At the MACE-MPA-0 (machine-learned potential) level, orthorhombic CaZrO$_3$ [Cmcm] shows a K$_0$ of 131 GPa. Experiment gives CaZrO3 (GdFeO3-type perovskite, Pnma) a bulk modulus of 154 GPa (isothermal, from high-pressure compression). According to B3LYP, tetragonal NaLiTeO$_4$ [I-4] has a computed lowest direct bandgap of 5.096 eV.